Zr₅GeSb₂ [I4/mcm] / r2SCAN / ħω_p (intraband, unscreened) 2.86 eV / minimum Drude plasma frequency over polarization directions 2.23 eV / lowest-energy plasmon 17.45 eV / solar absorptance αs (opaque) 47 % / light transmittance τv of a 10 nm layer 32 % / width of the hyperbolic frequency range 0.00 eV
AuGeSb₂ [I4̄2d] / r2SCAN+rVV10 / ħω_p (intraband, unscreened) 3.79 eV / minimum Drude plasma frequency over polarization directions 3.71 eV / lowest-energy plasmon 13.36 eV / solar absorptance αs (opaque) 51 % / light transmittance τv of a 10 nm layer 37 % / width of the hyperbolic frequency range 0.00 eV